crystal, case, method, bond length from In to the ligand's carbonyl O [Å], shortest indium–water bond length [Å], longest In–O(H2O) bond [Å]
[In(CH4N2O)(H2O)5]³⁺ in aqueous solution, "octahedral, singlet, ligand bound by 1 carbonyl O; ligand, in any protonation state: urea", B3LYP-D4/C-PCM with no outer waters, 2.123, 2.196, 2.224